DFT results

crystal, system, functional, remark, "H-Cl ICOHP (avg.), added H attached to 1 Cl [eV]", "mean ICOBI per H–Cl bond, added H with 1 Cl neighbors"
Ge(111) terminated with 1 ML H (one per top Ge atom) and loaded with 1.6 HCl/nm², surface unit cell of 1.25 nm², r2SCAN+rVV10, "a rebuilt layer, which a real surface needn't reach; from a provisional projection", -7.66, 0.87